DFT results

At the DFT-r2SCAN level, Ga3NBi2 (P4/mmm) shows a density of states within about 0.2 eV of the Fermi level of 0.422 states/eV per atom.